DFT results

With transition-state theory on optB88-vdW//r²SCAN+rVV10 (no better than guessing on published processes), we obtain for the initial uptake of tricarbonyl(trimethylenemethane)ruthenium after the inhibitor (dimethylamino)trimethylsilane (100 Pa; a layer with a one-molecule gap in each cell wherever it stays) on Si0.5Ge0.5(100)-(2×1), with one H on each dimer atom versus amorphous SiO2 with 4.1 OH per nm² (precursor at 10 Pa) (remark: r2SCAN+rVV10 missed its lab check on sticking probabilities; first steps on ideal surfaces, not a film's selectivity; one patch of a glass that a learned potential made; the reference surface relaxed to a lower form; the slab has a lower form; this approach missed its lab check on selectivity; uptake on H-terminated SiGe is rough; uptake on SiO2 is rough) a log10 of the uptake rate on H-terminated SiGe over that on SiO2 (150 °C) of -0.2.